DFT results

P at the Si site with added H near the interface of a HfO2/SiO2 bilayer on Si0.75Ge0.25(001) strained to match Si, 2.1 Å deep in Si0.75Ge0.25, from interface 1 at its top (001) face bordering SiO2
functional: DFT (r2SCAN)
remark: one site in one model; shallow levels aren't counted; includes a wider rearrangement of the stack
stable charge state for EF from EV to EC in Si0.75Ge0.25: 0.00 e

P on Si's site near the interface of SiO2 on Si0.75Ge0.25(001) strained to Si, 1.1 Å into the amorphous SiO2 from interface 1, at a site bonded to 4 O
functional: hybrid DFT (HSE06)
remark: one site in one model; shallow levels aren't counted
stable charge state for EF from EV to EC in Si0.75Ge0.25: 1 e

Al on Si's site near the interface of pseudomorphic Si0.75Ge0.25 on Si(001), 2.1 Å into the Si0.75Ge0.25 from interface 1, at a site bonded to 4 Si
functional: DFT (r2SCAN)
remark: one site in one model; shallow levels aren't counted
stable charge state for EF from EV to EC in Si0.75Ge0.25: -1 e